Simulation summary

r2SCAN+D3(BJ)+SOC run on cubic PtCu3 (space group #221) finished: density of electronic states g(E) within roughly 0.4 eV on either side of the Fermi level = 0.465 states/eV per atom
DFT (PBEsol) run on rhombohedral Sc2Co3Pt (space group #166), V_Sc⁰, 24 atoms/cell finished: density of electronic states g(E) within roughly 0.4 eV on either side of the Fermi level = 1.071 states/eV per atom, DOS spin polarization near EF = -35.59 %, total spin moment ms of the cell = 11.78 Bohr magnetons, highest spin moment of any atom = 1.272 Bohr magnetons
OFR2 run on tetragonal PtAu4 (space group #87), V_Au⁰, 30 atoms/cell finished: density of electronic states g(E) within roughly 0.4 eV on either side of the Fermi level = 0.380 states/eV per atom
HLE17 run on corundum-type indium sesquioxide(0001) surface, t_film = 7.3 Å finished: electron affinity (EA) = 5.6 eV [observed: In2O3 (Ia-3): electron affinity = 4.5 eV]
DFT (PBEsol) run on tetragonal W2FeB2 (space group #127), Se_B, 1 out of 12 finished: density of electronic states g(E) within roughly 0.4 eV on either side of the Fermi level = 0.595 states/eV per atom, DOS spin polarization near EF = -26.33 %, total spin moment ms of the cell = 7.216 Bohr magnetons, highest spin moment of any atom = 1.444 Bohr magnetons
r2SCAN+rVV10 run on cubic Mg6Si2N(111) surface (space group #225), t_film = 9.8 Å (remark: doubtful: it includes the strain energy of another functional's geometry) finished: E_surf = 0.9 J/m2
HSE06 hybrid DFT run on tetragonal Mg5Ag4Cu(110) surface (space group #123), t_film = 9.1 Å finished: density of electronic states g(E) within roughly 0.2 eV on either side of the Fermi level = 0.323 states/eV per atom
r2SCAN meta-GGA run on RhCo, slab model of the (110) surface, film thickness ~9 Å, {100}-oriented with respect to the parent cubic axes (remark: doubtful) finished: E_vac − EF = 4.8 eV
r2SCAN+SOC run on tetragonal Pt2Pd (space group #139), V_Pd⁰, in the palladium-rich limit, using a cell of 27 atoms finished: E_form = 1.1 eV
DFT (PBEsol) run on RbNa2AuO2 (space group Pnnm), (010) surface, 10.1 Å film finished: IP = 2.4 eV
PET-MAD-S 1.6 (machine-learned potential) run on tetragonal Ag3Sn(100) surface (space group #139), t_film = 8.4 Å finished: E_surf = 0.8 J/m2
r2SCAN meta-GGA run on In2GaAlP4 (space group P-4m2), Sn substituting for In, 25% Sn finished: unit cell dimension a = 4.016 Å, lattice constant c = 11.46 Å, mean dopant–neighbour distance over the 4 closest atoms = 2.566 Å, relative change in mean atomic volume = 0.933 %
r2SCAN+SOC run on triclinic Pb2AuI7(100) surface (space group #2), t_film = 4.3 Å (remark: doubtful: it includes the strain energy of another functional's geometry) finished: E_surf = 0.1 J/m2
MACE-MPA-0 (machine-learned potential) run on rhombohedral YTi3O6 (space group #146) finished: volume per atom = 11 A^3/atom
HSE12s+SOC run on rhombohedral OsTlO3(11-20) surface (space group #148), t_film = 10.7 Å finished: electron affinity (EA) = 4.4 eV
SCAN+rVV10 run on monoclinic ZnN6 (space group #5), Tl_Zn, 1 out of 4 finished: total spin moment ms of the cell = 0.999 Bohr magnetons, highest spin moment of any atom = 0.235 Bohr magnetons
r2SCAN meta-GGA run on orthorhombic V2AuS4(100) surface (space group #44), t_film = 7.8 Å finished: E_surf = 1.0 J/m2
r2SCAN meta-GGA run on cubic SiN2(110) surface (space group #205), t_film = 6.3 Å finished: electron affinity (EA) = 4.9 eV
HSE06 hybrid DFT run on tetragonal Y2CuZnAs2O2 (space group #115), Cu_Y⁰, 32-atom cell, μi = μi(pure element) (remark: doubtful: it includes the strain energy of another functional's geometry) finished: E_form = 8.3 eV
r2SCAN meta-GGA run on monoclinic W3MoGe2Si6 (space group #12), Al_Ge, 25% Al doping finished: unit cell dimension a = 8.562 Å, cell length b = 3.227 Å, lattice constant c = 12.53 Å, mean dopant–neighbour distance over the 10 closest atoms = 2.654 Å, relative change in mean atomic volume = -0.118 %
optB88-vdW run on rhombohedral BaRh2In(10-10) surface (space group #166), t_film = 8.0 Å finished: E_vac − EF = 3.4 eV
r2SCAN+SOC run on Ti2GaN MAX phase, Ag_Ti, 1 out of 16 finished: density of electronic states g(E) within roughly 0.4 eV on either side of the Fermi level = 0.389 states/eV per atom
DFT (PBEsol) run on tetragonal Hf3FeRh2(110) surface (space group #123), t_film = 8.8 Å finished: ⟨dNN⟩ = 2.626 Å, z_max − z_min of the slab's atomic positions = 6.996 Å, shortest interatomic contact = 2.461 Å
mBEEF run on orthorhombic Ag2SiTe3(010) surface (space group #44), t_film = 12.9 Å finished: E_vac − EF = 4.9 eV
DFT (PBEsol) run on monoclinic NaInSeTe (space group #9) finished: unit cell dimension a = 9.892 Å, cell length b = 9.924 Å, lattice constant c = 7.181 Å
HSE06 hybrid DFT run on tetragonal ScMo2Al4 (space group #139) finished: formation energy from the elements = -0.4 eV atom⁻¹
HSE06 hybrid DFT run on trigonal In3AlN3As (space group #156), Sn_As, 1 out of 4 (remark: doubtful: it includes the strain energy of another functional's geometry) finished: substitution energy = 2.4 eV
PET-OMAD-S (machine-learned potential) run on Hf2Ti3Nb3C4 (space group P3m1), neutral Hf vacancy (next to 6 Hf, 3 Nb and 3 Ti), 48-atom cell, from the pure elements finished: E_form = 2.2 eV
r2SCAN meta-GGA run on monoclinic La6NO5(010) surface (space group #12), t_film = 16.3 Å finished: density of electronic states g(E) within roughly 0.2 eV on either side of the Fermi level = 0.569 states/eV per atom
PET-OMat-S (machine-learned potential) run on orthorhombic MgLa3Al (space group #63) finished: bulk modulus = 33 GPa
MACE-MPA-0 (machine-learned potential) run on tetragonal MgHfZn(100) surface (space group #129), t_film = 8.0 Å finished: E_surf = 1.2 J/m2
DFT (PBEsol) run on rhombohedral MgS2(11-20) surface (space group #166), t_film = 5.9 Å finished: IP = 4.8 eV